compound	space group	system	theory	distance between O and its closest neighboring atom in the bulk [angstrom]	Löwdin charge of O in the bulk [e]
columbium	Im-3m, No. 229	O_i at the pure edge dislocation, b = (1/2)⟨111⟩,, 1/2⟨111⟩(110) slip system, dislocation line along ⟨112⟩, one defect every 8.0 Å along the dislocation	PBEsol	2.03	-0.52